DFT results

Within PBEsol on r2SCAN geometries, the model's 36 N atoms bonded to six Ti in the electrode in a stack of TiN(001)/monoclinic HfO2(010)/TiN(001) capacitor with excess oxygen (3.7 atoms/nm²) (remark: atoms' shifts narrowly missed their lab check; one small model of the interface) is found to have a mean initial-state N 1s binding-energy shift (relative to the mean line inside the electrode) of -0.05 eV, a lowest initial-state N 1s binding-energy shift (relative to the mean line inside the electrode) of -0.21 eV and a highest initial-state N 1s binding-energy shift (relative to the mean line inside the electrode) of 0.02 eV.